DFT results

[vdW-DF2] WMoSSe3 (P2_1/m, no. 11), 0.5 GPa: CBM effective mass = 0.78 m0
[SCAN] BaIn2O4 (I4/mmm): CBM effective mass = 0.31 m0
[r²SCAN] InB3Al4N8 (R3m, no. 160): CBM effective mass = 0.70 m0
[v2-sregTM] I3F (Cmc2_1, no. 36) (remark: doubtful): CBM effective mass = 0.52 m0
[WC] Sc2MoO6 (I-42m): CBM effective mass = 2.46 m0
[HSE] SnGeSi6 (I-4), +1.2% biaxial strain in the (100) plane: CBM effective mass = 0.26 m0
[r²SCAN] Mg2HfZrN4 (P2/m), -1% biaxial strain in the (001) plane (remark: doubtful): CBM effective mass = 0.36 m0
[r²SCAN] LaCu2BiO2Se2 (Cmm2): CBM effective mass = 0.44 m0
[r2SCAN+rVV10] Sc2In2GaN5 (R-3m, no. 166): CBM effective mass = 0.51 m0
[AM05] Li2AgF3 (P-3m1), at 6 GPa: CBM effective mass = 1.08 m0
[GGA-PBEsol] Hg2Mg3Te5 (R3m): CBM effective mass = 0.05 m0
[r²SCAN] Zn2Sc3AlO8 (R-3m, no. 166): CBM effective mass = 0.40 m0
[GGA-PBEsol] NaAg2AlCl6 (R3), +2.4% biaxial strain in the (10-10) plane: CBM effective mass = 0.33 m0
[MS0] C14H14N4O6 (P-1), at 0.5 GPa: CBM effective mass = 4.35 m0
[SG4] RbHgNO3Cl2 (P6_3/mmc, no. 194) (remark: doubtful: it relaxed to a cell whose proportions differ from the given one's by over 8%): CBM effective mass = 1.02 m0
[TASK] C6H12N2S4Sn (C2/c): CBM effective mass = 2.75 m0
[r2SCAN+D3(BJ)] BaP2O4H4 (Ccce, no. 68): CBM effective mass = 0.72 m0
[HSE] KInI3 (R3): CBM effective mass = 0.43 m0
[GGA-PBEsol] ScY2Ga2N5 (Imm2, no. 44): CBM effective mass = 0.28 m0
[HSE] MgScInSiO6 (R3, no. 146), in the unit cell of MgAlInSiO6: CBM effective mass = 0.46 m0
[r2SCAN+D3(BJ)] C6H2B2Cl2Te4 (P-1, no. 2), 2 GPa: CBM effective mass = 0.71 m0
[r²SCAN] BaPbSn2O6 (Pmm2, no. 25), -3% equibiaxial strain in (010): CBM effective mass = 0.27 m0
[GGA-PBEsol] Ge2ZrSnO6 (Pm, no. 6): CBM effective mass = 0.72 m0
[LDA] C14H10N4O4 (P-1): CBM effective mass = 3.81 m0